| Formula | Space group | Case | Functional | Result |
|---|---|---|---|---|
| ZrCr2Al4 | I4/mmm | - | HSEsol | density of states within about 0.4 eV of the Fermi level 0.447 states/eV per atom |
| TaPd | P4/nmm | Al substituting for Ta (AlTa), site fraction 1/16 | MACE-MPA-0 (machine-learned potential) | substitution energy -0.35 eV |